At the DFT-r2SCAN level, Al substituting for Zn in SrAgZnSi2 in I-4m2 (1 in 5) shows a cell parameter a of 4.321 Å, a lattice parameter c of 10.51 Å, a mean distance between the dopant and its 4 nearest neighbours of 2.603 Å and a relative change in mean atomic volume of 0.320 %. According to DFT-PBEsol, the (010) surface of KRuPb2O6 in P21/c (6.3 Å film) has an electron work function of 5.0 eV. At the DFT (LDA) level, SrMg<sub>2</sub>Rh(001) surface in Cmcm, No. 63 (d<sub>slab</sub> = 8.0 Å) shows an electron work function of 3.6 eV. At the PET-OMAD-S (machine-learned potential) level, a two-dimensional structure of Hf<sub>3</sub>Zr<sub>2</sub>S<sub>4</sub>Se<sub>6</sub> in Cm, No. 8 (1L) (remark: doubtful: it includes the strain energy of another functional's geometry) shows a ΔH<sub>f</sub> of -1.4 eV per atom. At the r2SCAN+D3(BJ) level, a sheet of Hf2Zr3Se7Te3 in Cm (1 layer) shows an EA of 5.0 eV. According to DFT-PBEsol, HfFePd<sub>6</sub> in P4/mmm, No. 123 has a cell parameter a of 3.897 Å and a lattice parameter c of 7.771 Å. At the DFT-PBEsol level, a (11-20)-oriented RbScGeCl6 surface in P312 (13.3 Å slab) shows a surface energy per unit area of 0.2 J/m2. According to DFT-r2SCAN, a neutral Sr vacancy in Sr2Ag4In3Al in P-4m2 (30-atom cell, from the pure elements) has a defect formation enthalpy ΔH<sub>f</sub> of 3.0 eV. According to DFT-PBEsol, La2GdAl3F18 in Immm has a theoretical bandgap energy of 4.6 eV. According to DFT-HSE06, Ag<sub>3</sub>Cu(11-20) surface in R-3m, No. 166 (d<sub>slab</sub> = 12.7 Å) has an electron work function of 4.0 eV. According to DFT-r2SCAN, an Au-on-Pd substitution (AuPd) in Sc<sub>3</sub>Pd<sub>2</sub>Al<sub>3</sub>Si in P31m, No. 157 (substituted fraction x = 1/12) has a cell parameter a of 7.103 Å, a lattice parameter c of 3.620 Å, a mean distance between the dopant and its 9 nearest neighbours of 2.812 Å and a relative change in mean atomic volume of 0.274 %. At the revTPSS level, a neutral Nb self-interstitial (Nb<sub>i</sub>) in Li<sub>7</sub>NbO<sub>6</sub> in R3, No. 146 (28-atom supercell, referenced to the pure elements) (remark: doubtful: it includes the strain energy of another functional's geometry) shows a defect formation enthalpy ΔH<sub>f</sub> of 3.3 eV. At the r2SCAN+D3(BJ)-ATM level, a neutral vacancy on the Zr sublattice (VZr) in a sheet of ZrTiI<sub>4</sub> (36 atoms/cell) shows a net magnetic moment of the simulation cell (spin only) of 2 μ_B and a largest single-site spin moment (m<sub>max</sub>) of 1.109 μ_B. At the DFT-r2SCAN level, Ca3Au4Ge2 in C2/m shows a cell parameter a of 10.68 Å, a unit cell dimension b of 4.551 Å, a lattice parameter c of 8.756 Å, a ρ of 8.922 g/cm3, a mean nearest-neighbour (NN) spacing of 2.747 Å and a β angle of the conventional unit cell of 112.8 °. According to CAM-B3LYP, a neutral Li interstitial defect (Li<sub>i</sub>) in H<sub>2</sub>MnAsO<sub>5</sub> in C2/c, No. 15 (36 atoms/cell) (remark: not the ground state) has a theoretical E<sub>LUMO</sub> − E<sub>HOMO</sub> of 3.426 eV, a net magnetic moment of the simulation cell (spin only) of 17 μ_B and a largest single-site spin moment (m<sub>max</sub>) of 4.209 μ_B. At the v2-sregTM level, a Ge-on-Al substitution (Ge<sub>Al</sub>) in MgV<sub>4</sub>AlC<sub>2</sub> in P-6m2, No. 187 (substituted fraction x = 1/4) shows a near-Fermi-level density of states (DOS, window half-width ≈ 0.4 eV) of 0.647 states/eV per atom.